First-principles data

Task: estimate the PBEsol+SOC result for CoPb2I6 in #12.
Answer: largest local spin magnetic moment μ_spin 2.327 μB and highest atom-resolved orbital moment mL in absolute value 0.267 μB

Q: What does LDA give for H2As2ZrO6 in #147?
A: The static dielectric constant ε0 is 10.6.